crystal & space group & case & functional & remark & result \\
\hline
solution-phase reaction HOCl + Si(OH)(SiH$_{3}$)$_{3}$ → HCl + Si(OH)(SiH$_{3}$)$_{2}$(OSiH$_{3}$) (solvent: water) & - & 1 mol dm⁻³ in pure water, undissociated forms, no explicit solvent & PBE0-D3(BJ)/SMD//B3LYP-D4 & checked against only a few measurements & Gibbs free energy of reaction at 25 °C -405.8 kJ/mol \\
beta-trisilicon tetranitride & - & P replacing Si paired with C replacing Si, charge 0, spin 1/2, about C1 symmetry, nucleus: Si with 4 N at 1.72 to 1.76 Å, 2.73 Å from the atom with the most spin & DD-PBE0 on HSE06 geometries & - & Voronoi spin population of the atom 0.014 electrons \\
a 3-atom Ti cluster on TiN(111), with a full layer of F in the places of the next N & - & lowest form found, including any reaction with the surface & PBEsol & the same calculation in r2SCAN+rVV10 missed its lab check; it reacts with the surface, and a lower structure may well be missing; an idealized termination & binding energy per atom relative to isolated adatoms (positive = bound) 1.37 eV; ΔE per atom relative to bulk metal 1.07 eV; cluster binding energy per atom with respect to atoms in vacuum (> 0 if bound) 4.75 eV \\
gas-phase DI channel e⁻ + MoF$_{5}$(NH$_{2}$) → 2e⁻ + MoF$_{4}$(NH$_{2}$)⁺ + F & - & - & ωB97M-V//ωB97X-D3(BJ) & not checked against measurements & thermochemical onset at 0 K 12.61 eV \\
gaseous Ga(NMe2)3 & - & name: tris(dimethylamido)gallium & ωB97M-V//ωB97X-D3(BJ) & - & cation relaxation energy (E$_{relaxed}$ − E$_{neutral}$ geometry) -0.38 eV \\
elementary step CH$_{2}$C(C)CC(CH)CH$_{2}$* + O* → CH$_{2}$C(C)CC(CH)CH* + OH* on Ru(10-15) & - & - & harmonic transition-state theory on rev-vdW-DF2 & this method missed its lab check on barriers & log10 k$_{fwd}$ (s⁻¹ per site, unit coverages) at 200 °C -4.4; log10 k$_{fwd}$ (s⁻¹ per site, unit coverages) at 300 °C -1.4; log10 k$_{fwd}$ (s⁻¹ per site, unit coverages) at 400 °C 0.8; log10 of the reverse rate constant in s⁻¹ at 300 °C, per site at unit coverages 4.9 \\
zinc blende GeSi & F-43m, cubic & Ca replacing Si, ordered structure, charge state -2, off-center Ca & PBEsol (partly with r²SCAN force constants) + T-matrix & not checked against measurements; from a small supercell, whose images affect the defect strongly; the real, disordered material conducts heat much less well; rough, as an atom is too loosely held to be harmonic & frequency of resonant phonon scattering 1.5 THz \\
dimerized Si(100)-(2×1) with one terminal Si-H bond per dimer atom & - & etch step (*Si)2(*SiH)SiF + HF(g) → (*Si)2SiF2 + *SiH2 (HF breaking the Si-Si dimer bond; biaxially strained by +2%), in-plane cell area of 1.23 nm² & RPBE//r²SCAN+rVV10 & r2SCAN+rVV10 missed its lab check on barriers & energy barrier from the adsorbed reactants to the transition state 1.48 eV; ΔE‡ measured from the separated reactants 1.38 eV; ΔE‡_rev 2.46 eV \\
Ta & P42/mnm & Cu migration by the interstitial mechanism & r2SCAN & not checked against measurements; activation energies built on it missed their lab check & E$_{m}$ along [001] 0.92 eV; E$_{m}$ (3D) 1.09 eV \\
F⁻-induced Ge-Ge bond breaking in GeF$_{3}$-GeH$_{3}$ (a germanium cluster model) in water & - & associative pathway, 3 additional explicit waters, etchant concentration 1 mol/L & r²SCAN-D4/SMD//B3LYP-D4 & this method missed its lab check & product-complex free energy at 25 °C, referenced to the free reactants -20.0 kJ/mol \\
(001)-oriented polar orthorhombic Hf$_{0.5}$Zr$_{0.5}$O$_{2}$ (space group Pca2_1) between short-circuited titanium-terminated TiN(111) electrodes & - & 8 cation planes thick, ordered alloy, rock-salt TiN strained to fit the film, abrupt single-domain model, polarization counted from cubic fluorite, with 1 O added for each outermost cation at its top interface & RPBE on r²SCAN+rVV10 geometries & not checked against measurements; a band edge is near the Fermi level in r2SCAN+rVV10, so carriers may spill into the film; such voltages were far off in lab checks, mostly with the wrong sign & V$_{built}$-in (top-electrode minus bottom-electrode electron barrier, zero electric displacement) 0.26 V \\
O vacancy near the a-Al$_{2}$O$_{3}$/ZnO(11-20) interface & - & 0.5 Å into the amorphous Al2O3 from interface 1, total charge +2, reaction: H in the O vacancy + H on a nearby anion → the vacancy + H2 & HISS + transition-state theory with a kT/h prefactor & one path at one site in one model; the products have a lower arrangement; not checked against measurements & base-10 logarithm of the reverse rate constant (s⁻¹) including zero-point energy at 125 °C 9.0; base-10 logarithm of the reverse rate constant (s⁻¹) including zero-point energy at 400 °C 10.8 \\
isolated V⁰–Zn⁰ atom pair & - & lowest electronic state found, relative to the separated-atom limit & scalar-relativistic r²SCAN & not checked against measurements & potential energy of interaction with the atoms 0.6 Å apart 614.1 eV; potential energy of interaction with the atoms 0.7 Å apart 351.3 eV; potential energy of interaction with the atoms 0.8 Å apart 214.3 eV \\
Hf$_{0.5}$Zr$_{0.5}$O$_{2}$ (polar orthorhombic Pca2₁) doped with Pb on 6.25% of the cation sublattice and charge-balanced by vacancies on 3.12% of O sites & - & cell relaxed to zero stress, single Hf$_{15}$Zr$_{15}$Pb$_{2}$O$_{62}$ SQS, all units switched together through Pbcm, oxygen penetrating the cation planes & r²SCAN+rVV10 & not checked against measurements & ΔE$_{sw}$ (switching barrier) 130.4 meV per formula unit; ΔE(reversed − initial), same dopant site occupancy 1.4 meV per formula unit; ferroelectric polarization P$_{s}$ along c, half of the total reversal 2P_s 63.5 μC/cm² \\
free-standing (011) slab of monoclinic (P21/c) ZrO$_{2}$ with 8 cation layers & - & +1.5% equibiaxial strain, adsorbate-free & r²SCAN+rVV10 & not checked against measurements; the k-mesh can miss a band edge & electron affinity measured from the bulk E$_{C}$ to the mean of the two surface vacuum levels 2.04 eV \\
gas-phase reaction Pd(PMe3)2 → Pd(PMe3) + PMe3 & - & - & r²SCAN-D4//PBE0-D3(BJ) & not checked against measurements & bond dissociation energy at 298 K (as an enthalpy) 167.3 kJ/mol \\